Simulation summary

| Compound | System | Method | Remark | Principal component of A(¹⁴N) with the smallest absolute value [MHz] | ¹⁴N principal hyperfine coupling constant (middle by magnitude) [MHz] | Largest-magnitude principal component of the nitrogen-14 hyperfine interaction [MHz] | Core contribution to A_iso(¹⁴N) [MHz] |
|---|---|---|---|---|---|---|---|
| beta-trisilicon tetranitride | Cr(Si), charge -2, spin 2, about Cs symmetry, nucleus: N with 2 Si at 1.65 to 1.66 Å and 1 Cr at 1.94 Å, 1.94 Å from the atom with the most spin | hybrid DFT (HSE06) | - | -3.19 | -3.52 | -3.75 | 0.13 |
| gallium mononitride | Ga(N), charge +1, spin 3/2, about C3v symmetry, nucleus: N with 4 Ga at 1.92 to 1.95 Å, 3.23 Å from the atom with the most spin, mean of 3 alike | hybrid DFT (HSE06) | - | 4.22 | 4.24 | 8.40 | -1.26 |
| sinoite (disilicon dinitride oxide) | F(O)-H(i) associate, charge -1, spin 1/2, about Cs symmetry, nucleus: N with 3 Si at 1.71 to 1.81 Å, 1.81 Å from the atom with the most spin, mean of 2 alike | hybrid DFT (HSE06) | this charge is never the stable one | 4.06 | 4.20 | 7.46 | -0.80 |